Calculated properties

* MgF2 (space group P2/m), temperature: 800: PET-MAD, by classical dynamics average linear CTE (300–800 K, MD with a universal MLIP) 5.9 10⁻⁶/K